r2SCAN with spin–orbit coupling gives holes in TaRuP [Pnma] (remark: The undoped crystal's own electrons and holes change the coefficient by 10 μV/K or more up to 10²¹ per cm³ at 300 K, up to 10²¹ at 600 K and up to 10²¹ at 900 K, and the second set's often at heavier doping and lower temperature too. Those values, of which some even have their sign reversed, hang on the overlap, and on giving electrons and holes the same relaxation time. r2SCAN can close a real gap. HSE06 gives these bands no gap) a thermopower at 900 K for a doping level of 1e+18 cm⁻³ of -5 μV/K, a thermopower at 900 K for a doping level of 1e+19 cm⁻³ of -5 μV/K, a thermopower at 900 K for a doping level of 1e+20 cm⁻³ of -5 μV/K and a thermopower at 900 K for a doping level of 1e+21 cm⁻³ of 0 μV/K.
r²SCAN gives LiNdP4N8 [Pnma] (at 300 K) a median phonon mean free path for heat conduction of 92 nm, a median speed of heat-carrying phonons of 3.9 km/s and a median lifetime of the phonons responsible for heat conduction of 23 ps.